Crystal; Symmetry; Functional; Lattice parameter along the a axis [angstrom]; Unit cell dimension c [angstrom]; Density ρ [g/cm^3]; Average nearest-neighbor distance [angstrom]
AlCdAsSe; R3m, no. 160; r²SCAN; 4.120; 20.74; 4.793; 2.482